DFT results

According to PW91, TaW4GeSi9 [I4mm] has a N(E) within ~0.4 eV of EF of 0.194 states/eV per atom.
At the MS2 level, epsilon-Ag3Sn shows a N(E) within ~0.2 eV of EF of 0.286 states/eV per atom.
At the GGA-PBE level, SiGe [P63/mmc] shows a N(E) within ~0.2 eV of EF of 0.371 states/eV per atom, a modulus of rigidity (Hill average) of 26.58 GPa, a VRH Young's modulus of 71.05 GPa and a ΔE (vs. P63mc phase) of 303.7 meV atom⁻¹.
At the GGA-PBE level, FePtNi [P3m1] shows a total magnetic moment per atom of 1.24 μB/atom.
At the GGA-PBE level, ordered Hf0.5Ti0.5O2 [P2_1/m] (+2.4% (010) biaxial strain) shows a calculated minimum direct energy gap of 3.337 eV.
At the GGA-PBEsol level, Heusler MnFe2Al [Fm-3m] (remark: not the ground state) shows an atomic volume of 11.0 A^3/atom.
At the revPBE level, CsLiSO [P3m1] shows an electron effective mass of 0.68 mₑ.
At the HSE06@PBE level, Ga2InN3 [R3] (+1.6% [0001] uniaxial strain, lateral dimensions fixed) shows a calculated minimum direct energy gap of 1.778 eV.